Calculated properties

crystal; case; functional; remark; calculated initial thin-slab band gap including surface states [eV]; vacuum-aligned HOMO level of the starting slab [eV]; vacuum-referenced lowest unoccupied eigenvalue of the slab prior to the step [eV]; calculated E_LUMO − E_HOMO of the reacted thin slab (surface states counted, any gas product removed) [eV]; highest occupied orbital energy ε_HOMO of the slab relative to E_vac (post-step, any volatile product removed) [eV]; E_LUMO of the reacted slab (E_vac = 0, any gas product removed) [eV]
amorphous SiO2 with a surface OH density of 4.1 nm⁻²; "etch step (*O)SiF3 + H2O(g) + H2O(g) → *OH + H2O(g) + SiF3(OH)(g) (H2O breaking the last Si-O back bond, with a second H2O as the proton's relay; once the site has reacted with 2 HF), at the Si that starts bonded to F at 1.56, F at 1.57, F at 1.57 and O at 1.60 Å, whose 1.60 Å bond breaks, 1.45 nm² cell"; HSE06-D3(BJ)//r2SCAN+rVV10; "one patch of a glass that a learned potential made; one site of one small amorphous model; the surface is metastable, as it has a lower form"; 7.52; -9.15; -1.63; 7.53; -8.92; -1.39